1. gaseous Sn(OH)(dmap), name: (1-dimethylamino-2-propoxo)(hydroxo)tin: binary-encounter-Bethe (BEB) theory on G0W0 levels//ωB97X-D3(BJ) (remark: this method missed its lab check) σ_max (total electron-impact ionization) 24.9 Å²
2. gaseous GeH2Me2, name: dimethylgermane: binary-encounter-Bethe (BEB) theory on G0W0 levels//ωB97X-D3(BJ) (remark: this method missed its lab check) σ_max (total electron-impact ionization) 10.9 Å²
3. gaseous SeI2, name: selenium diiodide: binary-encounter-Bethe (BEB) theory on G0W0 levels//ωB97X-D3(BJ) (remark: this method missed its lab check) σ_max (total electron-impact ionization) 15.8 Å²
4. gaseous SBr2, name: sulfur dibromide: binary-encounter-Bethe (BEB) theory on Hartree-Fock orbitals with an ωB97M-V threshold (remark: this method missed its lab check) σ_max (total electron-impact ionization) 11.2 Å²
5. gaseous SiFBr3, name: tribromofluorosilane: binary-encounter-Bethe (BEB) theory on Hartree-Fock orbitals with an ωB97M-V threshold (remark: this method missed its lab check) σ_max (total electron-impact ionization) 14.0 Å²
6. gaseous AlMe2(SiMe3), name: dimethyl(trimethylsilyl)aluminium: binary-encounter-Bethe (BEB) theory on G0W0 levels//ωB97X-D3(BJ) (remark: this method missed its lab check) σ_max (total electron-impact ionization) 23.8 Å²
7. gaseous Me2NNH2, name: 1,1-dimethylhydrazine: binary-encounter-Bethe (BEB) theory on G0W0 levels//ωB97X-D3(BJ) (remark: this method missed its lab check) σ_max (total electron-impact ionization) 11.3 Å²
8. gaseous SO2Br, name: bromodioxosulfur: binary-encounter-Bethe (BEB) theory on Hartree-Fock orbitals with an ωB97M-V threshold (remark: this method missed its lab check) σ_max (total electron-impact ionization) 8.31 Å²
9. gaseous B2(OH)4, name: tetrahydroxydiboron: binary-encounter-Bethe (BEB) theory on Hartree-Fock orbitals with an ωB97M-V threshold (remark: this method missed its lab check) σ_max (total electron-impact ionization) 9.78 Å²
10. gaseous HfI2, name: hafnium diiodide: binary-encounter-Bethe (BEB) theory on G0W0 levels//ωB97X-D3(BJ) (remark: not checked against measurements; spin-contaminated) σ_max (total electron-impact ionization) 16.8 Å², incident electron energy at maximum ionization cross section 52 eV
11. gaseous Sn(allyl)Me3, name: (allyl)trimethyltin: binary-encounter-Bethe (BEB) theory on G0W0 levels//ωB97X-D3(BJ) (remark: this method missed its lab check) σ_max (total electron-impact ionization) 22.5 Å²
12. gaseous SnH2(CO), name: carbonyldihydridotin: binary-encounter-Bethe (BEB) theory on Hartree-Fock orbitals with an ωB97M-V threshold (remark: this method missed its lab check) σ_max (total electron-impact ionization) 7.85 Å²
13. gaseous Sb(tBu)Cl2, name: (tert-butyl)dichloroantimony: binary-encounter-Bethe (BEB) theory on G0W0 levels//ωB97X-D3(BJ) (remark: this method missed its lab check) σ_max (total electron-impact ionization) 23.1 Å²
14. gaseous AsHEt, name: ethylhydridoarsenic: binary-encounter-Bethe (BEB) theory on Hartree-Fock orbitals with an ωB97M-V threshold (remark: this method missed its lab check) σ_max (total electron-impact ionization) 10.1 Å²
15. gaseous MoCp(CO)2, name: dicarbonyl(cyclopentadienyl)molybdenum: binary-encounter-Bethe (BEB) theory on G0W0 levels//ωB97X-D3(BJ) (remark: not checked against measurements) σ_max (total electron-impact ionization) 24.8 Å², incident electron energy at maximum ionization cross section 75 eV
16. gaseous HfCp2(NH2), name: amidobis(cyclopentadienyl)hafnium: binary-encounter-Bethe (BEB) theory on G0W0 levels//ωB97X-D3(BJ) (remark: not checked against measurements) σ_max (total electron-impact ionization) 33.6 Å², incident electron energy at maximum ionization cross section 68 eV